First-principles data

When O-site N with added F close to the a-HfO2/a-In2O3 interface (5.5 Å from interface 1 on the amorphous In2O3 side) is calculated with HSE06 (remark: one site in one model; one charge is only metastable; the glass itself may hold the carrier; includes a wider rearrangement of the stack; an unsure charge correction; this method missed its lab check), the (+4/+3) charge transition level above the VBM of amorphous In2O3 is 3.03 eV.